DFT results

Q: What does r2SCAN+rVV10 give for a top Ga atom (originally bonded to 3 F and 2 O) carrying 3 hfac (the surface has 3 F fewer) on fluorinated β-Ga2O3(010), with 11.6 F per nm² (1.37 nm² cell) (remark: a state may be metastable; crowded by its periodic images; the surface is metastable, as it has a lower form)?
A: The QTAIM charge of the Ga atom is 2.03 e, the total Bader charge on the ligands is -2.00 e, the outward atomic displacement of Ga is 1.59 Å, the minimum Ga-surface bond length is 1.79 Å and the CN of Ga to the surface (remaining bonds, excluding ligands) is 1.